Formula, Symmetry, Theory, Result
K3NaPu2O9, No. 164, r2SCAN shifted to the HSE06 gap, RI (long-wavelength limit) 2.17; optical dielectric constant 4.71; index of refraction at 589 nm 2.34; birefringence in the long-wavelength limit 0.016; optical birefringence at 589 nm 0.027; Abbe number 7.5
Zr3As, No. 86, DFT (r2SCAN), EFG V_zz (As) 2.28 ×10²¹ V/m²; η of the EFG at As 0.67; magnitude of e²qQ/h at the As site 17.2 MHz; highest zero-field quadrupole resonance frequency of the As nuclei 9.20 MHz
Sr2MnNi3Ge4, No. 115, DFT (r2SCAN), strontium 4d density of states at the Fermi energy per eV per strontium atom 0.34; manganese 3d density of states at the Fermi energy per eV per manganese atom 0.49; nickel 3d density of states at the Fermi energy per eV per nickel atom 0.58; germanium 4s density of states at the Fermi energy per eV per germanium atom 0.032; germanium 4p density of states at the Fermi energy per eV per germanium atom 0.40
Tl2HfCl6, Fm-3m, r2SCAN+rVV10, thallium 6s occupation number per atom 2.0; VBM-referenced center of mass of the occupied Tl 6s partial DOS -2.53 eV; thallium 6p occupation number per atom 0.6; hafnium 5d occupation number per atom 2.4; chlorine 3p occupation number per atom 5.4; VBM-referenced center of mass of the occupied Cl 3p partial DOS -1.42 eV
Ti5NbCo4, No. 123, DFT (r2SCAN), Re(ε) at 633 nm 7.3; imaginary permittivity ε″ at 633 nm 21
Sr3PdSn3, No. 12, DFT (r2SCAN), palladium 4d occupation number per atom 9.5; occupied Pd 4d band center relative to the Fermi level -2.78 eV; tin 5s occupation number per atom 1.6; occupied Sn 5s band center relative to the Fermi level -7.14 eV; tin 5p occupation number per atom 3.5; occupied Sn 5p band center relative to the Fermi level -1.82 eV
Sc4NiPt5, C2/m, DFT (r2SCAN), imaginary dielectric function ε_2 (interband only) at 0.5 eV 76; imaginary dielectric function ε_2 (interband only) at 0.75 eV 47; imaginary dielectric function ε_2 (interband only) at 1 eV 35; imaginary dielectric function ε_2 (interband only) at 1.25 eV 28; imaginary dielectric function ε_2 (interband only) at 1.5 eV 23; imaginary dielectric function ε_2 (interband only) at 2 eV 19
KSr2NbO5, No. 71, DFT (r2SCAN), m_h* (∥ b) 1.4 mₑ; hole mass parallel to the c-axis 12 mₑ; a-axis hole effective mass 17 mₑ
Ca3Al4Si2, No. 189, DFT (r2SCAN), volume 20.9 Å^3/atom
La2Pd4InSb3, No. 115, DFT (r2SCAN), ρλ along the worst axis 28.8 ×10⁻¹⁶ Ω m²
RePO5, No. 15, DFT (r2SCAN), energy above the hull (EAH) 0.0 meV/atom; cohesive energy 5.60 eV atom⁻¹; mass density 4.82 g cm⁻³; SOC-corrected formation energy -2.000 eV atom⁻¹
Tl5BiF8, No. 166, DFT (r2SCAN), volume 24.4 Å^3/atom
Bi24O33(AsO4)2, No. 16, DFT (r2SCAN), energy spacing of the two uppermost valence bands 0.33 eV
Ag3Zn2Ga3, P-1, DFT (r2SCAN), calculated E_g 0.00 eV
SrMg2Cu9, P63/mmc, DFT (r2SCAN), NN Cu–Cu separation 2.45 Å; shortest Mg–Cu bond length 2.84 Å; shortest Sr–Cu bond length 2.92 Å
Y2MgVO6, C2/m, r2SCAN+U, bulk-to-shear modulus ratio 2.09; longitudinal sound velocity 7.10 km/s; transverse sound velocity 3.84 km/s; average speed of sound 4.29 km/s; θ_D 571 K; minimum lattice thermal conductivity 1.6 W/m·K
Cu3Ag, No. 47, DFT (r2SCAN), reflectivity at 450 nm 59 %; reflectivity at 550 nm 67 %; reflectivity at 633 nm 77 %; reflectivity at 650 nm 80 %
Ho3ReO7, C2221, DFT (r2SCAN), Bader partial charge averaged over Ho sites 2.21 e; Bader partial charge averaged over Re sites 2.59 e; Bader partial charge averaged over O sites -1.32 e
YSc2NpO8, Cmmm, hybrid DFT (HSE06), calculated minimum direct band gap 2.67 eV; bandgap calculated with spin–orbit coupling (SOC) 2.46 eV; calculated direct band gap with SOC 2.48 eV
B2O3-I, -, DFT (r2SCAN), elastic stiffness constant C11 173 GPa; elastic stiffness constant C12 45.8 GPa; elastic stiffness constant C13 11.0 GPa; elastic stiffness constant C33 59.0 GPa; elastic stiffness constant C44 47.7 GPa; elastic stiffness constant C14 -13.8 GPa
Rb3Sc2Cl9, No. 167, r2SCAN+rVV10, magnitude of e²qQ/h at the Sc site 6.04 MHz; highest zero-field quadrupole resonance frequency of the Sc nuclei 1.29 MHz
La5Ga2, No. 72, DFT (r2SCAN), bare intraband plasma frequency ħω_p 2.51 eV; smallest principal value of unscreened ħω_p 2.05 eV; lowest plasmon energy 11.21 eV; quasi-static Q_LSPR (−ε_1/ε_2) at 633 nm 0.30; absorptance averaged over the solar spectrum in the opaque limit 34 %; T_lum (film thickness 10 nm) 18 %
LaBiOTe2, No. 129, r2SCAN+rVV10, tellurium 5p occupation number per atom 4.4; VBM-referenced center of mass of the occupied Te 5p partial DOS -1.75 eV
PdAuAl2, P4/mmm, DFT (r2SCAN), EFG V_zz (Pd) 1.13 ×10²¹ V/m²; η of the EFG at Pd 0.00; magnitude of e²qQ/h at the Pd site 18.0 MHz; highest zero-field quadrupole resonance frequency of the Pd nuclei 5.40 MHz; EFG V_zz (Al) 0.05 ×10²¹ V/m²; η of the EFG at Al 0.00
MnFe2Pd9, P4/mmm, DFT (r2SCAN), slope of ln(magnetic moment) vs. ln(volume) 0.09; hydrostatic bulk modulus 179 GPa
CsCrPuCl6, C2, r2SCAN+U+rVV10, volume 34.0 Å^3/atom
YRu4Sb12, Im-3, DFT (r2SCAN), η of the EFG at Sb 0.44; magnitude of e²qQ/h at the Sb site 253 MHz; highest zero-field quadrupole resonance frequency of the Sb nuclei 73.4 MHz
CsAg5F8, No. 12, DFT (r2SCAN), net spin moment 0.14 μB/atom
Sr4CuIn3, Pmm2, DFT (r2SCAN), copper 3d occupation number per atom 9.8; occupied Cu 3d band center relative to the Fermi level -2.77 eV; indium 5s occupation number per atom 1.5; occupied In 5s band center relative to the Fermi level -5.27 eV; indium 5p occupation number per atom 3.0; occupied In 5p band center relative to the Fermi level -1.34 eV
CaPdGaGe2, I-4m2, DFT (r2SCAN), formation energy from the elements -0.55 eV atom⁻¹
CaPtAu, Imma, DFT (r2SCAN), formation energy from the elements -0.84 eV atom⁻¹
Tl4Pm3HoS8, R-3m, r2SCAN+rVV10, volume 26.8 Å^3/atom